Relaxed structures from a DFT study of Re on Al's site in GaAlAs2 (P-4m2)

They can include metastable forms and reference structures, such as a clean host or a free molecule. Learned potentials proposed many of the starting structures, and made any amorphous part.

A periodic cell (Al11As24Ga12Re, charge +1, net moment 1 μB), relaxed in DD-RSH-CAM:
48
Lattice="-4.0142 -8.0284 -5.6691 4.0142 -8.0284 5.6691 -8.0284 4.0142 5.6691" pbc="T T T"
Al -6.026 -6.015 -2.798
Re -2.003 -6.023 -2.809
As -1.993 -12.032 -1.417
As -6.028 -8.032 -1.436
As -2.01 -8.004 -1.449
As -6.042 -3.998 -1.422
As -2.017 -4.043 -1.449
Ga -4.009 -12.034 -0.003
Ga -4.044 -8.023 0.012
Ga -8.057 -4.037 -0.004
Ga -4.046 -4.018 0.009
As -4.008 -10.035 1.424
As -0.006 -10.026 1.429
As -8.025 -6.031 1.419
As -4.017 -6.017 1.426
As 0.002 -6.021 1.44
As -8.094 -2.002 1.448
As -4.04 -2.009 1.429
As -0.026 -2.009 1.424
As 0.064 -14.045 1.472
Al -6.023 -10.032 2.823
Al -2.01 -10.024 2.84
Al -10.039 -6.038 2.792
Al -6.022 -6.016 2.831
Al -2.01 -6.019 2.839
Al -2.028 -2.016 2.841
Al -6.033 -2.015 2.866
As -6.024 -12.041 4.222
As -6.025 -8.027 4.222
As -2.006 -8.027 4.245
As -6.013 -4.022 4.246
As -2.003 -4.018 4.24
As -6.025 0.005 4.23
As 2.012 -8.03 4.257
Ga -4.027 -8.002 5.65
Ga -8.002 -7.999 5.665
Ga -0.003 -8.033 5.675
Ga -8.01 -4.001 5.672
Ga -4.002 -4.014 5.671
Ga -8.01 -0.012 5.672
Ga -4.021 -0.01 5.665
Ga -8.008 3.992 5.661
As -3.994 -6.025 7.094
As 0.029 -6.019 7.082
As -4.016 -2.008 7.092
Al -6.008 -6.002 8.467
Al -1.982 -6.021 8.495
Al -6.012 -2.002 8.506

A periodic cell (Al11As24Ga12Re), relaxed in DD-RSH-CAM:
48
Lattice="-4.0142 -8.0284 -5.6691 4.0142 -8.0284 5.6691 -8.0284 4.0142 5.6691" pbc="T T T"
Al -6 -6.014 -2.829
As -2.004 -7.987 -1.462
As -1.999 -4.058 -1.457
As -1.985 -12.035 -1.431
As -6.006 -8.025 -1.442
As -6.023 -4.004 -1.432
Ga -3.998 -12.041 -0.008
Ga -4.004 -8.024 0.001
Ga -8.033 -4.015 -0.003
Ga -4.01 -4.011 -0.006
As -4.001 -10.039 1.421
As 0.009 -10.033 1.416
As -8.019 -6.027 1.414
As -4.006 -6.012 1.42
As 0.012 -6.023 1.422
As -4.013 -2.007 1.426
As 0.004 -2.005 1.409
As 0.071 -14.058 1.461
As -8.075 -2.005 1.45
Al -6.015 -10.031 2.82
Al -1.993 -10.031 2.829
Al -10.028 -6.018 2.812
Al -6.013 -6.017 2.825
Al -1.995 -6.016 2.826
Re -10.022 -2.003 2.842
Al -6.024 -2.009 2.835
Al -1.997 -2.004 2.828
As -6.012 -12.038 4.22
As -6.013 -8.026 4.222
As -1.993 -8.024 4.231
As 2.02 -8.037 4.236
As -6.007 -4.016 4.232
As -1.993 -4.011 4.23
As -6.011 0.002 4.226
Ga -8.007 -12.046 5.657
Ga -8.001 -8.028 5.666
Ga -4.008 -8.028 5.656
Ga 0.012 -8.032 5.665
Ga -8.021 -4.012 5.653
Ga -3.999 -4.014 5.661
Ga -8.016 -0.004 5.656
Ga -4.002 0 5.653
As -3.995 -6.024 7.083
As 0.026 -6.022 7.085
As -4.01 -2.003 7.083
Al -6.003 -6.028 8.481
Al -1.986 -6.02 8.493
Al -6.011 -2.007 8.5

A periodic cell (Al11As24Ga12Re, charge -1, net moment 1 μB), relaxed in DD-RSH-CAM:
48
Lattice="-4.0142 -8.0284 -5.6691 4.0142 -8.0284 5.6691 -8.0284 4.0142 5.6691" pbc="T T T"
Al -6.062 -6.016 -2.836
As -2.007 -12.024 -1.451
As -1.977 -7.927 -1.495
As -1.989 -4.117 -1.496
As -6.003 -8.025 -1.436
As -6.025 -4.007 -1.438
Ga -0.004 -16.046 -0.007
Ga -4.01 -12.038 -0.009
Ga -0.008 -12.048 -0.005
Ga -8.019 -8.019 -0.014
Ga -3.962 -8.018 -0.029
Ga -8.012 -3.992 0.023
Ga -3.976 -4.011 -0.043
As -0.061 -14.048 1.437
As -4.017 -10.031 1.417
As -0.004 -10.041 1.414
As -8.014 -6.025 1.426
As -4.009 -6.008 1.408
As 0.011 -6.021 1.41
As -3.972 -2.011 1.411
As 0.026 -1.997 1.403
As -8.014 -2.01 1.496
Re -10.077 -2.004 2.729
Al 1.996 -10.076 2.832
Al -6.02 -10.036 2.834
Al -2.005 -10.037 2.824
Al -10.024 -5.98 2.832
Al -6.003 -6.021 2.832
Al -1.996 -6.015 2.813
Al -5.975 -2.005 2.822
Al -1.972 -1.991 2.817
As -6.012 -12.039 4.244
As -6.018 -8.029 4.24
As -2 -8.023 4.221
As 2.007 -8.044 4.219
As -6.008 -4.01 4.231
As -2.001 -4.005 4.222
As -6.018 0 4.23
Ga -8.041 -4.018 5.642
Ga -8.048 0.005 5.639
Ga -3.998 -8.061 5.681
Ga 0.006 -8.03 5.662
Ga -4.007 -4.024 5.663
As -4.027 -6.032 7.089
As -0.034 -6.019 7.085
As -4.011 -2.004 7.081
Al -2.026 -6.016 8.505
Al -6.023 -2.006 8.495

A periodic cell (Al11As24Ga12Re, charge -2), relaxed in DD-RSH-CAM:
48
Lattice="-4.0142 -8.0284 -5.6691 4.0142 -8.0284 5.6691 -8.0284 4.0142 5.6691" pbc="T T T"
Re -2.282 -6.022 -3.027
Al -2.012 -9.93 -2.814
Al -6.049 -6.018 -2.794
As -2.031 -11.992 -1.475
As -1.966 -7.844 -1.515
As -1.977 -4.194 -1.528
As -6.005 -8.032 -1.403
As -6.021 -4.012 -1.397
Ga -4.004 -12.045 0.011
Ga -8.033 -8.012 0.002
Ga -3.925 -8.018 -0.026
Ga -0.049 -8.03 -0.007
Ga -3.929 -4.018 -0.043
Ga -0.058 -4 -0.015
Ga -8.019 -3.948 0.059
As -0.225 -14.042 1.268
As -0.016 -10.056 1.422
As -4.012 -10.032 1.431
As -8.032 -6.012 1.437
As -4.015 -6.011 1.428
As 0.014 -6.016 1.427
As -3.995 -2.017 1.422
As 0.011 -1.982 1.422
As -8.149 -2.012 1.578
Al -2.005 -10.055 2.847
Al 1.98 -10.137 2.843
Al -6.022 -10.034 2.839
Al -6.014 -6.008 2.839
Al -1.997 -6.023 2.829
Al 1.995 -6.02 2.846
Al -6.033 -2.003 2.808
Al -1.992 -1.984 2.831
As -6.004 -12.047 4.238
As 1.993 -8.078 4.193
As -6.009 -8.021 4.235
As -2.005 -8.032 4.243
As -6.03 -4.002 4.245
As -2.001 -4.007 4.237
As -6.033 -0.007 4.246
Ga -8.045 -7.99 5.623
Ga -4.006 -8.109 5.717
Ga 0.015 -8.035 5.672
Ga -4.022 -4.025 5.667
As -4.043 -6.039 7.087
As -0.032 -6.029 7.113
As -4.019 -2.006 7.097
Al -2.043 -6.03 8.508
Ga -4.023 -4.044 11.296

A periodic cell (Al11As24Ga12Re, charge +4), relaxed in DD-RSH-CAM with forces of up to 0.17 eV/Å left:
48
Lattice="-4.0142 -8.0284 -5.6691 4.0142 -8.0284 5.6691 -8.0284 4.0142 5.6691" pbc="T T T"
Al -6.092 -6.025 -2.76
Re -2.029 -5.992 -2.803
As -2.015 -7.918 -1.491
As -1.978 -4.049 -1.48
As -2.011 -12.044 -1.408
As -6.041 -8.053 -1.443
As -6.029 -3.979 -1.44
Ga -8.047 -4.124 -0.069
Ga -4.118 -8.021 0.05
Ga -4.08 -4.044 0.028
As -3.991 -10.04 1.4
As -0.015 -10.014 1.446
As -8.016 -6.032 1.447
As -3.995 -6.02 1.435
As -4.045 -2.019 1.394
As 0.081 -14.04 1.531
As -0.014 -6.012 1.464
As -8.188 -2.031 1.503
As -0.038 -1.993 1.451
Al -5.999 -10.026 2.792
Al -2.027 -10.004 2.832
Al -10.035 -6.076 2.783
Al -6.005 -6.04 2.828
Al -2.058 -2.041 2.842
Al -2.022 -6.034 2.866
Al -5.995 -2.033 2.883
As -6.02 -12.017 4.207
As -6.029 -8.052 4.219
As -6.007 -4.049 4.232
As -2.013 -4.028 4.24
As -6.003 0.005 4.211
As -2.004 -8.046 4.268
As 1.988 -8.017 4.271
Ga -8 -7.925 5.623
Ga -4.034 -7.924 5.604
Ga -8 3.937 5.606
Ga -0.012 -8.023 5.687
Ga -7.936 -3.986 5.71
Ga -3.997 -4.009 5.661
Ga -0.014 -4.003 5.658
Ga -7.932 -0.016 5.708
Ga -4.023 -0.026 5.679
As -3.973 -6.019 7.107
As 0.034 -6.004 7.065
As -4.007 -2.019 7.102
Al -5.995 -5.954 8.443
Al -1.958 -6.015 8.491
Al -5.992 -2.005 8.501

A periodic cell (Al11As24Ga12Re, charge -4), relaxed in DD-RSH-CAM:
48
Lattice="-4.0142 -8.0284 -5.6691 4.0142 -8.0284 5.6691 -8.0284 4.0142 5.6691" pbc="T T T"
Re -2.452 -6.032 -2.922
Al -2.071 -9.874 -2.815
Al -4.882 -6.022 -2.305
As -2.108 -11.969 -1.532
As -2.055 -7.843 -1.418
As -2.053 -4.2 -1.45
As -5.982 -8.028 -1.327
As -5.977 -4.016 -1.345
Ga -0.094 -8.052 0.009
Ga -0.095 -3.965 -0.005
Ga -8.031 -3.918 0.015
Ga -3.95 -8.128 0.094
Ga -3.943 -3.88 0.067
As -0.243 -14.036 1.049
As -0.025 -10.125 1.365
As -8.084 -5.981 1.422
As -4.025 -5.991 1.394
As -0.004 -6.01 1.413
As -0.032 -1.919 1.396
As -4.011 -10.147 1.493
As -8.307 -1.999 1.534
As -4.049 -1.901 1.52
Al 1.955 -10.203 2.815
Al -6.051 -10.07 2.826
Al -6.028 -5.977 2.784
Al -2.024 -6.008 2.816
Al 1.969 -6.035 2.849
Al -6.171 -1.967 2.784
Al -1.972 -10.11 2.861
Al -2.005 -1.928 2.871
As 1.933 -8.131 4.145
As -5.997 -8.002 4.144
As -6.002 -12.114 4.16
As -1.992 -8.037 4.197
As -6.086 -3.984 4.222
As -2.013 -3.991 4.23
As -6.09 0.032 4.218
Ga -8.056 -8.009 5.481
Ga -4.058 -4.036 5.636
Ga -4.053 0.04 5.641
Ga -4.006 -8.142 5.654
Ga -0.01 -7.941 5.709
Ga -0.015 -4.136 5.726
As -4.058 -6.072 7.052
As -4.054 -2.004 7.071
As 0.197 -6.048 7.22
Al -1.955 -6.059 8.351
Ga -4.03 -4.036 11.182

A periodic cell (Al11As24Ga12Re, charge -3, net moment 1 μB), relaxed in DD-RSH-CAM:
48
Lattice="-4.0142 -8.0284 -5.6691 4.0142 -8.0284 5.6691 -8.0284 4.0142 5.6691" pbc="T T T"
Re -2.384 -6.019 -2.925
Al -2.073 -9.925 -2.831
Al -4.84 -6.013 -2.27
As -2.098 -11.995 -1.509
As -2.105 -7.89 -1.432
As -2.087 -4.148 -1.442
As -5.973 -4.01 -1.364
As -5.978 -8.02 -1.348
Ga -0.1 -8.041 -0.033
Ga -8.03 -3.964 -0.002
Ga -0.088 -3.984 -0.032
Ga -3.984 -8.14 0.108
Ga -3.972 -3.873 0.085
As -0.218 -14.055 1.08
As -0.034 -10.083 1.361
As -8.078 -5.995 1.424
As -4.03 -5.996 1.39
As -0.028 -6.017 1.401
As -0.042 -1.958 1.387
As -4.018 -10.15 1.501
As -8.227 -2.008 1.489
As -4.043 -1.899 1.525
Al 1.95 -10.153 2.81
Al -6.058 -10.069 2.829
Al -6.028 -5.986 2.787
Al -2.039 -6.012 2.819
Al 1.966 -6.032 2.821
Al -6.139 -1.969 2.802
Al -1.979 -10.091 2.86
Al -2.003 -1.941 2.874
As -6.01 -12.112 4.165
As 1.927 -8.102 4.156
As -6.01 -8.006 4.155
As -2.003 -8.034 4.212
As -6.08 -3.992 4.217
As -2.014 -3.999 4.232
As -6.084 0.038 4.212
Ga -8.058 -8.002 5.509
Ga -4.054 -4.028 5.637
Ga -4.047 0.041 5.632
Ga -4.02 -8.094 5.657
Ga -0.019 -7.934 5.72
Ga -0.024 -4.139 5.734
As -4.057 -6.051 7.065
As -4.05 -1.997 7.062
As 0.203 -6.046 7.228
Al -1.949 -6.049 8.351
Ga -4.037 -4.061 11.185

A periodic cell (Al11As24Ga12Re, charge +3, net moment 3 μB), relaxed in DD-RSH-CAM:
48
Lattice="-4.0142 -8.0284 -5.6691 4.0142 -8.0284 5.6691 -8.0284 4.0142 5.6691" pbc="T T T"
Al -6.047 -6.014 -2.782
Re -2.019 -6.008 -2.817
As -2.004 -7.996 -1.463
As -1.997 -4.028 -1.455
As -1.998 -12.039 -1.408
As -6.026 -8.047 -1.435
As -6.035 -3.983 -1.418
Ga -4.008 -12.032 -0.003
Ga -4.067 -8.011 0.013
Ga -8.059 -4.074 -0.04
Ga -4.059 -4.034 0.015
As -3.996 -10.025 1.413
As -0.007 -10.014 1.434
As -8.02 -6.035 1.425
As -3.999 -6.022 1.432
As -4.026 -2.02 1.41
As -0.017 -2.018 1.422
As 0.045 -14.052 1.476
As 0.008 -6.025 1.454
As -8.096 -2.009 1.462
Al -6.007 -10.025 2.798
Al -2.013 -10.013 2.827
Al -10.033 -6.051 2.785
Al -6.013 -6.023 2.814
Al -2.003 -6.022 2.838
Al -2.024 -2.023 2.82
Al -6.008 -2.02 2.855
As -6.019 -12.032 4.208
As -6.02 -8.031 4.218
As -6.008 -4.031 4.236
As -1.995 -4.019 4.248
As -6.01 -0.001 4.22
As -1.998 -8.033 4.265
As 2.011 -8.026 4.266
Ga -7.996 -7.957 5.633
Ga -4.03 -7.968 5.623
Ga -3.996 -3.996 5.646
Ga -7.994 3.964 5.627
Ga 0.007 -8.025 5.678
Ga -7.975 -3.984 5.678
Ga -7.97 -0.029 5.677
Ga -4.016 -0.014 5.651
As -3.989 -6.013 7.093
As 0.031 -6.017 7.086
As -4.011 -2.01 7.106
Al -6.003 -5.978 8.454
Al -1.977 -6.016 8.48
Al -6.003 -2.002 8.513

A periodic cell (Al11As24Ga12Re, charge -2, net moment 2 μB), relaxed in DD-RSH-CAM with forces of up to 0.19 eV/Å left:
48
Lattice="-4.0142 -8.0284 -5.6691 4.0142 -8.0284 5.6691 -8.0284 4.0142 5.6691" pbc="T T T"
Al -5.992 -6.029 -2.852
Al -2.008 -9.932 -2.795
As -2.026 -12.003 -1.461
As -5.998 -8.014 -1.402
As -1.989 -7.887 -1.418
As -2.004 -4.159 -1.422
As -5.986 -4.033 -1.435
Ga -0.02 -12.078 -0.017
Ga -4.014 -12.046 0.007
Ga -0.033 -8.055 0.021
Ga -8.038 -8.005 -0.008
Ga -3.958 -8.031 0.024
Ga -7.994 -3.988 -0.009
Ga -3.968 -3.982 0.014
Ga -0.046 -3.983 0.017
As -0.008 -14.056 1.409
As 0.011 -10.082 1.427
As -8.038 -6.006 1.435
As -4.019 -6.001 1.433
As 0.01 -6.016 1.423
As -8.041 -2.016 1.431
As 0.019 -1.962 1.436
As -4.025 -10.06 1.455
As -4.009 -1.971 1.466
Al -6.037 -10.052 2.845
Al -1.989 -10.059 2.836
Al -6.022 -6.013 2.841
Al -1.996 -6.001 2.821
Al 1.993 -6.02 2.847
Re -10.057 -2.009 2.755
Al -6.049 -1.991 2.826
Al -1.985 -1.97 2.843
Al 1.996 -10.145 2.868
As -6.017 -12.059 4.242
As 2.003 -8.072 4.202
As -6.027 -8.031 4.229
As -1.984 -8.017 4.204
As -6.041 -4.003 4.244
As -2.012 -3.996 4.241
As -6.052 0.008 4.25
Ga -3.99 -8.076 5.65
Ga 0.012 -8.028 5.667
Ga 4.002 -8.005 5.654
Ga -4.033 -4.031 5.672
As -4.04 -6.053 7.088
As -0.012 -6.026 7.104
As -4.028 -2.002 7.087
Al -2.03 -6.028 8.497

A periodic cell (Al11As24Ga12Re, charge -1, atomic moments summing to 0.6 μB), relaxed in r2SCAN with forces of up to 0.16 eV/Å left:
48
Lattice="-4.0142 -8.0284 -5.6691 4.0142 -8.0284 5.6691 -8.0284 4.0142 5.6691" pbc="T T T"
Ga -4.017 -8.027 -5.636
Al -2 -10.021 -2.814
Al -6.051 -6.026 -2.813
As -2.008 -7.936 -1.478
As -2.009 -4.101 -1.457
As -2.006 -12.044 -1.403
As -6.019 -8.028 -1.401
As -6.017 -4.016 -1.413
Ga 0 -12.06 0.031
Ga -4.015 -12.041 0.024
Ga -3.98 -8.025 0.003
Ga -0.029 -8.034 -0.01
Ga -8.014 -4.021 0.02
Ga -3.989 -4.008 -0.001
Ga -0.019 -4.013 -0.004
As -4.023 -10.04 1.445
As -0.011 -10.041 1.432
As -8.024 -6.035 1.441
As -4.015 -6.014 1.432
As 0.004 -6.023 1.43
As -3.978 -2.001 1.439
As 0.015 -2.012 1.429
As -0.018 -14.062 1.492
As -7.995 -2.03 1.471
Al 1.997 -10.066 2.848
Al -2.001 -6.014 2.836
Re -10.029 -1.991 2.769
Al -5.983 -2.012 2.849
Al -6.026 -10.049 2.859
Al -2.009 -10.044 2.85
Al -6.012 -6.026 2.852
Al 1.997 -6.03 2.853
Al -1.981 -1.994 2.851
As -2.004 -8.021 4.246
As -6.025 -12.053 4.272
As -6.019 -8.037 4.266
As 2.008 -8.046 4.263
As -6.021 -4.017 4.259
As -2.002 -4.009 4.257
As -6.024 -0.007 4.254
Ga -4 -8.06 5.694
Ga -0.001 -8.03 5.688
Ga -4.016 -4.027 5.683
Ga -4.019 -0.009 5.681
As -4.025 -6.034 7.099
As -0.03 -6.025 7.104
As -4.021 -2.016 7.106
Al -2.03 -6.029 8.523
